Calculations on Cr-doped wurtzite GaN with Cr on 8.33% of cation sites (stress-free, one quasi-random Ga44Cr4N48 cell) with r2SCAN (remark: the same calculation in r2SCAN+rVV10 missed its lab check; the gap is narrow, which makes responses unsure) yield an electronic dielectric constant in the basal plane of 6.12 and an out-of-plane optical dielectric constant (parallel to c) of 6.49.